Q: What does HSE give for delafossite CuScO2 (space group R-3m) (temperature: 300)?
A: The mean lattice thermal conductivity with one isotope of each element at 300 K by the Boltzmann equation in HSE06 is 32.64 W/(m K), the share of the heat-carrying phonons' scattering that is by four-phonon collisions at 300 K by the Boltzmann equation in HSE06 is 11.0 % and the free path beyond which half of the heat is carried at 300 K by the Boltzmann equation in HSE06 is 112.7 nm.